DFT results

formula & space group & case & method & remark & result \\
\hline
a-InGaZnO (In:Ga:Zn = 5:1:6) & - & In atom (with a share of the trapped electrons; neighbours O at 2.10, 2.12 and 2.15 Å; nearest metal Zn at 2.91 Å; 3.0 Å from the defect) at interstitial H (charge -1; as a hydroxyl; nearest metals In at 2.5 Å, In at 2.6 Å, Zn at 2.6 Å, Zn at 2.7 Å and In at 2.9 Å) & r²SCAN & not checked against measurements; a learned potential made the glass; it may ionize in a larger cell; metals trap two of the electrons, and in HSE06 such forms are almost never as stable as charge +1; includes a lasting rearrangement of the glass; without the cell's charged background, about 0.2 eV higher per unit of positive charge; with the core hole its sign may differ & initial-state ΔBE(In 1s) vs. the In mean in the defect-free film 0.34 eV; change in the atom's initial-state In 1s binding energy on introducing the defect 0.30 eV \\
gas-phase dissociation ZnEt(NEtMe) → Zn(NEtMe) + C2H5 & - & - & ωB97M-V//ωB97X-D3(BJ) & not checked against measurements & D_0 3.02 eV \\
amorphous In-Ga-Zn oxide (In:Ga:Zn = 2:1:3) & - & O atom (neighbours Ga at 1.77 Å (which has 4 O), Zn at 1.88 Å (4 O), Zn at 1.97 Å (4 O)), defect-free, quenched sample 2 & HSE06 ΔSCF on r²SCAN geometries & not checked against measurements; a learned potential made the glass & ΔE_B(O 1s) with respect to the pristine-film O average -0.15 eV \\
splitting of surface-bound CH3CHCH into surface-bound CH3CCH and one hydrogen adatom on the (001) face of beta-Mo2N terminated by molybdenum and nitrogen & - & - & harmonic transition-state theory on r²SCAN+rVV10//rev-vdW-DF2 & the same calculation in rev-vdW-DF2 missed its lab check on barriers & lg(k_fwd/s⁻¹) at 200 °C 10.4; lg(k_fwd/s⁻¹) at 300 °C 10.9; lg(k_fwd/s⁻¹) at 400 °C 11.3; log10(k_rev/s⁻¹) at 300 °C, per site at unit coverages 8.8 \\
an isolated pair of neutral Mg and Cd atoms & - & lowest electronic state found, positive if the Cd end is positive & scalar-relativistic r²SCAN & - & dipole at 0.2 Å internuclear separation -0.68 D; dipole at 0.25 Å internuclear separation -1.56 D; dipole at 0.3 Å internuclear separation -2.36 D; dipole at 0.35 Å internuclear separation -2.32 D; dipole at 0.4 Å internuclear separation -0.09 D; dipole at 0.45 Å internuclear separation 0.27 D \\
the reaction SiH2N(C(CH3)(NCH3))(CH3)* → SiHN(C(CH3)(NCH3))(CH3)* + H* on Si-terminated IrSi(011) (axes b < a < c) & - & - & harmonic transition-state theory on optB88-vdW//rev-vdW-DF2 & the same calculation in rev-vdW-DF2 missed its lab check on barriers; the saddle has no imaginary mode on a rigid slab; the barrier may be too low, as DFT didn't follow the whole path & lg(k_fwd/s⁻¹) at 200 °C 10.2; lg(k_fwd/s⁻¹) at 300 °C 10.8; lg(k_fwd/s⁻¹) at 400 °C 11.2; log10(k_rev/s⁻¹) at 300 °C, per site at unit coverages 6.8 \\
cubic Pt & No. 225 & H atom adsorption on the (111) surface, unreconstructed vicinal (557) surface, close-packed A-type steps (square microfacet), terrace width 13.6 Å, one H per 8.3 Å of step length, H at a mid-terrace fcc hollow site, bound to 3 terrace Pt atoms & r²SCAN+rVV10 on rescaled PBEsol geometries & not checked against measurements; a single point with large forces left, so relaxing it would change the energy & ΔE vs. lowest-energy terrace site 0.06 eV \\
a-InGaZnO4 (cooled at 270 K/ps) with interstitial H & - & number of atoms: 168, sample index: 4, Fermi level: CBM, reference: ½H2 & HSE06 (relaxed in HSE06) & a learned potential made the glass; the activation energy is too high, to judge by measurements; the highest saddle's energy is only estimated & combined formation (lowest) and long-range migration energy, E_f + E_b, in the +1 charge state 0.25 eV \\
substitutional Hf on the Mo site next to S vacancy in freestanding 2H-MoS2 monolayer & - & - & HSE & the spin is unsure; may be a broken-symmetry spin state; such sites, shapes and spins missed their lab check & overall spin moment when the charge is +1 1 μB \\
O⁻ formation from gaseous PtO3 by electron-induced ion-pair dissociation, leaving PtO2⁺ & - & - & B2GP-PLYP-D3(BJ)//ωB97X-D3(BJ) & not checked against measurements; the double hybrid and the other functionals disagree & minimum energy thermochemically required for the reaction at 0 K 13.72 eV \\
one Ga atom on a perfect, vacancy-free 1H-WSe2 ML sheet (freestanding) & - & - & rev-vdW-DF2 on r²SCAN+rVV10 geometries & the same calculation in r2SCAN+rVV10 missed its lab check & binding energy at the global-minimum site with respect to the free atom, positive if bound 0.76 eV; E_TS − E_free atom for penetration through the sheet 2.96 eV \\
SiBr2(CH3)2 on Mo(110) & - & - & rev-vdW-DF2 & this method missed its lab check & adsorption energy, with more negative values meaning stronger binding -0.95 eV; formation energy ΔE_f with respect to gaseous CH4, SiH4, HBr and H2 -2.31 eV \\